The initial uptake of HfCl4 with no inhibitor on Mo(110), with half a layer of O in threefold hollows (2×1) versus amorphous SiO2 with 4.1 OH per nm² (10 Pa precursor partial pressure) was studied in transition-state theory on r2SCAN+rVV10 (no better than guessing on published processes) (remark: this method missed its lab check on sticking probabilities; first steps on ideal surfaces, not a film's selectivity; one patch of a glass that a learned potential made; the slab has a lower form; this approach missed its lab check on selectivity; uptake on O-covered Mo may be too high), where its log10 of the uptake rate on O-covered Mo over that on SiO2 (150 °C) equals 0.0, its log10 of the uptake rate on O-covered Mo over that on SiO2 (250 °C) equals 0.0 and its log10 of the uptake rate on O-covered Mo over that on SiO2 (350 °C) equals 0.0.
Within r2SCAN+rVV10, wurtzite GaN with Sc on 33.3% of the cation sites ((0001) film at 0% biaxial strain, one quasi-random Ga32Sc16N48 cell) is found to have an effective coordination number of Ga of 4.0, a mean bond length of Ga of 1.959 Å, an effective coordination number of Sc of 4.0, a mean bond length of Sc of 2.077 Å, an effective coordination number of N of 3.9 and a mean bond length of N of 1.991 Å.
Within RPBE, the exchange of a solute Ti atom with a neighboring Cu vacancy in cubic Cu (Fm-3m) (jump distance 2.53 Å, fractional displacement (0, 0.5, 0.5)) (remark: not checked against measurements) is found to have an energy barrier of 0.41 eV.
the gas-phase electron-impact dissociative ionization Si(O)H(OH) + e⁻ → Si(O)H⁺ (rearranged) + OH + 2e⁻ was studied in CCSD(T)//ωB97X-D3(BJ) (remark: not checked against measurements), where its thermochemical threshold energy at 0 K equals 11.71 eV.
The vacancy–H complex (V_Hf–H_i) in tetragonal HfSiO4 (I41/amd) (ground-state configuration in each charge state) was studied in DD-r2SCAN (remark: not checked against measurements), where its relaxation volume (charge -3, Fermi level at the valence band top) equals 8.8 Å³, its relaxation volume (charge -3, Fermi level at the conduction band bottom) equals -2.9 Å³, its slope of the formation energy with tensile biaxial strain in the (001) plane (charge -3, Fermi level at the valence band top) equals -97 meV/%, its slope of the formation energy with tensile strain under uniaxial stress along [100] (charge -3, Fermi level at the valence band top, minimum over orientations) equals -53 meV/% and its slope of the formation energy with tensile strain under uniaxial stress along [100] (charge -3, Fermi level at the valence band top, maximum over orientations) equals -39 meV/%.
orthorhombic PdSi (after r2SCAN structural relaxation, unit cell with b < a < c) was studied in LAK + Boltzmann transport with a constant relaxation time (remark: the same calculation in r2SCAN missed its lab check on Hall coefficients for a constant mean free path), where its ordinary weak-field Hall coefficient at 295 K (negative if electron-like) (field along a) equals 0.480 ×10⁻¹⁰ m³/C, its ordinary weak-field Hall coefficient at 295 K (negative if electron-like) (field along b) equals -3.01 ×10⁻¹⁰ m³/C, its ordinary weak-field Hall coefficient at 295 K (negative if electron-like) (field along c) equals 0.489 ×10⁻¹⁰ m³/C and its ordinary weak-field Hall coefficient at 295 K (negative if electron-like) (averaged over directions) equals -0.680 ×10⁻¹⁰ m³/C.
Within RPBE ΔSCF on r2SCAN+rVV10 geometries, an N atom (bonded to 2 C, and to 2 Mo of the surface) of intact adsorbed imidazole on bare Mo(110) (coverage 0.89 per nm²) (remark: not checked against measurements) is found to have a core-level N 1s binding-energy shift (relative to N bonded to 2 C in gaseous imidazole, after adding the adsorbate-free surface's work function) of -1.32 eV.
a free-standing (210) film of 12 cation layers cut from antipolar orthorhombic (Pbca) HfO2 (indexed on a 10.0 × 5.2 × 5.0 Å cell, bare) was studied in r2SCAN+rVV10 (remark: this method missed its lab check), where its change from the bulk in the spacing between cation layers 1 and 2 (counted from the surface, mean of both faces) equals -17.7 %, its change from the bulk in the spacing between cation layers 2 and 3 (counted from the surface, mean of both faces) equals 8.1 %, its change from the bulk in the spacing between cation layers 3 and 4 (counted from the surface, mean of both faces) equals -4.5 %, its change from the bulk in the spacing between cation layers 4 and 5 (counted from the surface, mean of both faces) equals 1.5 %, its change from the bulk in the spacing between cation layers 5 and 6 (counted from the surface, mean of both faces) equals -0.9 % and its change from the bulk in the spacing between cation layers 6 and 7 (counted from the surface, mean of both faces) equals 0.6 %.